Computed values

| Compound | Space group | Functional | Remark | Electron effective mass [m0] |
|---|---|---|---|---|
| CuGaSnTe4 | I-4 | r²SCAN | - | 0.40 |
| BeNaP | P4/nmm | HSE06 | doubtful | 0.41 |
| La₄LiS₈Y | I4̄ | r²SCAN | - | 0.73 |
| Rb2ThPbSeS3 | Pm | r²SCAN | - | 0.83 |
| AsAu₂PSe₈ | P1 | r2SCAN+rVV10+SOC | doubtful | 0.59 |
| tristrontium tungstate | C2/m | mTASK | - | 1.32 |
| Ca3SbBr3 | Pm-3m | r2SCAN+D3(BJ) | - | 0.41 |
| ordered CdS₀.₂₅Se₀.₅Te₀.₂₅ | I4̄2m | PBEsol | - | 0.06 |
| aluminum thiophosphate | I4̄ | LDA | - | 0.88 |
| K₃SeTaTe₃ | R3m | revTPSS | - | 0.98 |
| AuBrRb₂ | Fm3̄m | PBEsol | - | 0.46 |
| ordered Cs₀.₂₅Rb₀.₇₅AsH | P1 | PBEsol | doubtful: it relaxed to a cell whose proportions differ from the given one's by over 8% | 0.38 |